1. Ce-doped monoclinic HfO2 (P21/c) with 6.25% of cation sites substituted, coherent with the (111) plane of the polar phase at +3% biaxial strain, in its own most stable orientation, one SQS supercell (Hf30Ce2O64): r²SCAN+rVV10 (remark: not checked against measurements) shortest edge length of the pseudo-cubic unit cell 4.989 Å, intermediate pseudo-cubic cell parameter 5.148 Å, pseudocubic long-axis length 5.344 Å
2. oxidation of the Si–H bond in the SiGe cluster model Si(GeH3)2(OH)–H by H2O2 in aqueous solution, stepwise oxidative pathway, 1 M etchant, 3 added explicit waters: PBE0-D3(BJ)/SMD//B3LYP-D4 (remark: this method missed its lab check) ΔG‡(25 °C, largest rise from reactants or any earlier minimum) 103.3 kJ mol⁻¹, log10 of the Eyring rate constant per bond (s⁻¹) at 25 °C and 1 M etchant -5.3
3. addition MoOCl4(g) + HCl(g) → Mo(OH)Cl5(g): r²SCAN-D4//ωB97X-D3(BJ) (remark: not checked against measurements) Δ‡H at 298 K (singlet PES, referenced to separated reactants) 82.1 kJ mol⁻¹
4. Al-site Ag in the Σ5 (310)/[001] symmetric tilt GB of RuAl with the CsCl structure, 1.18 at/nm² of solute: r²SCAN + Landauer transport (remark: this method missed its lab check on pure metals' clean boundaries; may not be converged) ΔRA relative to the clean boundary 0.1 fΩ m², ASR (area-specific resistance) 2.49 fΩ m², ⟨R⟩, average electron reflection probability 76.5 %, Landauer conductance per unit cross-sectional area 0.3074 ×10¹⁵ S/m²
5. m-ZrO2, N_i, charge +2, C1 symmetry, local vibrational mode: the 2nd highest of 2, an asymmetric O-N-O stretch: RPBE at r²SCAN's lattice (remark: its lab check passed, but had no case like this) harmonic vibrational wavenumber 895 1/cm
6. Al2 Ti1 (space group Cmmm), Ti_i, in the setting with a < b: DFT (r2SCAN) (remark: not checked against measurements; a lower path may exist; uses lower magnetic states in which it wasn't relaxed) migration volume ΔV_m along [010] 0.9 Å³, Vineyard attempt frequency along b 150 THz, absolute value of the imaginary vibrational frequency of the transition state for the hop along b 2.2 THz
7. gaseous PMe2(NMe2): PBE0-D3(BJ) closest P-C separation between the central atom and its ligands 1.834 Å, longest P-C bond length, centre to ligand 1.845 Å, P-N bond length (central atom to ligand) 1.705 Å, intrinsic atomic orbital (IAO) charge of the central P atom 0.70 e, net Bader charge on the P center 1.77 e
8. RuCp2 adsorbed on Ru(0001) precovered with 1.3 (Cp) per nm², simulation cell of 1.59 nm² in the surface plane: optB88-vdW//rev-vdW-DF2 (remark: the same calculation in rev-vdW-DF2 missed its lab check on clean surfaces) energy of adsorption (negative = exothermic) -0.90 eV
9. the gas-phase reaction GeCl3(OSiH3) → GeCl3 + OSiH3: r²SCAN-D4//PBE0-D3(BJ) (remark: not checked against measurements) bond-breaking enthalpy at 298 K 392.6 kJ mol⁻¹
10. Y adsorbed on free-standing single-layer h-BN: hybrid DFT (HSE06) (remark: a further charge may be stable) lowest-energy charge state for a mid-gap Fermi level 0.00 e, maximum stable defect charge q_max 1 e, most negative stable charge state -1 e
11. gas-phase dissociation iBu⁺ (rearranged) → Me2C=CH2⁺ + H, parent molecule: isobutyl radical: ωB97M-V//ωB97X-D3(BJ) (remark: not checked against measurements) dissociation energy at 0 K 3.82 eV
12. GeH4 adsorbate on the (0001) surface of α-quartz SiO2 with a geminal silanol coverage of 9.7 per nm², undissociated, 0.70 molecules/nm²: r²SCAN+rVV10 shortest nonbonded Ge···O distance between adsorbate Ge and surface O 3.49 Å, largest change in d(Ge–H) from the free to the adsorbed molecule 0.003 Å
13. fluorinated wurtzite ZnO(10-10), with 11.9 F per nm², ligand transfer F* + Ga(CH3)3 → CH3* + GaF(CH3)2, which hands CH3 to a top Zn atom (originally bonded to 4 F and 1 O), 1.34 nm² cell: ωB97M-V//r²SCAN+rVV10 (remark: not checked against measurements; the surface is metastable, as it has a lower form) energy of the separated products relative to the separated reactants, in the most stable surface configuration found 0.13 eV
14. one Hf dopant at a first-layer Pt lattice site of the Pt(111) slab: rev-vdW-DF2 h_Hf above the clean-surface top atomic plane 0.01 Å, off-center displacement of Hf 0.01 Å, minimum Hf–Pt interatomic distance 2.76 Å, AIM atomic charge q_Hf 1.77 e, maximum atomic displacement d_max in the host 0.07 Å
15. freestanding (010)-oriented nonpolar Pbcn HfO2 thin film with a thickness of 5 cation layers, Miller indices referred to a 4.9 × 5.7 × 5.2 Å cell, clean surface: one-shot HSE06 on r²SCAN+rVV10 orbitals and geometries (remark: this method missed its lab check; the k-mesh can miss a band edge) ionization energy (IE) from the bulk VBM to the mean vacuum level of the two faces 8.57 eV
16. Al at the Ir(111)/TaN(0001) coincidence interface with Ta-terminated WC-type TaN, one impurity atom per 1.02 nm², near-coincidence match of 16:13 surface cells, in-plane rotation 13.9°, misfit accommodated by straining TaN 2.7% and 2.7%: DFT (PBEsol) (remark: the same calculation in r2SCAN missed its lab check; an idealized interface, with no sites tried inside the TaN; the conductor would break within itself first) change in ideal work of separation per segregant atom, Rice-Wang thermodynamic model, segregant on the TaN fracture surface (negative if embrittling) 1.10 eV